compound & space group & theory & shear modulus μ [GPa] & modulus of elasticity [GPa] \\
\hline
La$_2$Ti$_3$O$_9$ & C2/m & r2SCAN+rVV10 & 99 & 255 \\
U$_2$Pt$_2$Cd & P4/mbm & r²SCAN & 37 & 101 \\
Ac$_3$Cd$_2$In$_3$ & Cmcm & r²SCAN & 30 & 74 \\
Cu$_7$Ag & Pmmm & r²SCAN & 46 & 126 \\
OsSi2 & Cmce & r²SCAN & 135 & 336 \\
TlBiO$_3$ & R$\bar{3}$ & r²SCAN & 16 & 40 \\
MoIr$_2$ & Pnma & r²SCAN & 200 & 503 \\
TlNdTe$_2$ & R$\bar{3}$m & r2SCAN+rVV10 & 20 & 51 \\
Si2Te & Cmcm & r2SCAN+U+rVV10 & 22 & 54 \\
SbSeS$_5$ & P1 & r2SCAN+rVV10 & 5 & 12 \\
TbFeSi & P4/nmm & r²SCAN & 48 & 123 \\
NaHg$_3$ & P6$_3$/mmc & r²SCAN & 6 & 17 \\
Ca$_2$Rh$_3$Al & R$\bar{3}$m & r²SCAN & 46 & 122 \\
NbAl$_{31}$Sb$_8$As$_{24}$ & R3m & r2SCAN+rVV10 & 39 & 98 \\
Bi$_4$CdSe$_7$ & P$\bar{3}$m1 & r2SCAN+rVV10 & 20 & 52 \\
In$_{17}$RuSe$_{27}$ & P1 & r2SCAN+rVV10 & 13 & 35 \\
Sc$_3$Rh$_2$In$_3$ & P$\bar{6}$2m & r²SCAN & 40 & 107 \\
Ti10Si3As3 & P-62m & r²SCAN & 74 & 188 \\
Ruddlesden-Popper Sr$_2$ZrO$_4$ & I4/mmm & r2SCAN+rVV10 & 74 & 188 \\
Ti$_6$ON$_5$ & C2/m & r²SCAN & 176 & 435 \\
BiCuSb$_{14}$Te$_{24}$ & Cm & r2SCAN+rVV10 & 15 & 39 \\
α-Ta$_2$C & - & r²SCAN & 149 & 378 \\
Sc$_4$Pt$_3$Cu & Pm & r²SCAN & 36 & 99 \\
HfZr4C5 & I4/mmm & GGA-PBEsol & 174 & 420 \\
Ti$_6$Ga$_2$C & P$\bar{3}$m1 & GGA-PBEsol & 44 & 118 \\
Li$_5$Tl$_2$ & R$\bar{3}$m & r²SCAN & 17 & 41 \\
YGa$_3$N$_4$ & Cm & r2SCAN+rVV10 & 55 & 149 \\
B4MgMo & P6/mmm, no. 191 & r2SCAN+rVV10 & 193 & 447 \\
Y$_7$TaSi$_8$O$_{28}$ & P1 & r²SCAN & 55 & 146 \\
Al2BiSe4 & P4/nnc, no. 126 & r²SCAN & 19 & 45 \\
Fe13Ga3 & Amm2 & r²SCAN & 64 & 168 \\
In3Se2S2 & C2/m & r²SCAN & 29 & 73 \\